Calculated properties

Q: What does a mean-field microkinetic model on r2SCAN+rVV10//rev-vdW-DF2 (worse than guessing on published processes) give for thermal ALD of CoSi2 on Si-terminated CoSi2(111) from Co(tmeda)Cl2, then SiHCl3, then H2 (doses: 10 Pa for 2 s then 100 Pa for 10 s then 100 Pa for 10 s, with 5 s purges, tmeda: tetramethylethylenediamine) (remark: this model missed its lab check; growth from the precursor alone may be false; the precursor already loosens a ligand as it lands; the model has no sink for the precursor's carbon, so any that stays limits growth; some by-products' volatility is assumed; saturation is unsure, as dense layers rebuild the surface; no growth of CoSi2; that may be false, as this functional puts deposition too far uphill; not yet steady)?
A: The net per-cycle Co growth at 200 °C is 0.017 atoms/nm² and the net per-cycle Si growth at 200 °C is 0.017 atoms/nm².

Q: What does a mean-field microkinetic model on optB88-vdW//rev-vdW-DF2 (worse than guessing on published processes) give for thermal atomic layer deposition of CoSi on the Co/Si-terminated (100) surface of CoSi by sequential exposure to Co(tmeda)Cl2 and SiH3Cl (doses: 10 Pa for 2 s then 100 Pa for 10 s, with 5 s purges, tmeda: tetramethylethylenediamine) (remark: this model missed its lab check; growth from the precursor alone may be false; the precursor already loosens a ligand as it lands; the model has no sink for the precursor's carbon, so any that stays limits growth; some by-products' volatility is assumed; self-limited growth, off the film's composition)?
A: The net per-cycle Co growth at 200 °C is 9.6 atoms/nm² and the net per-cycle Si growth at 200 °C is 19 atoms/nm².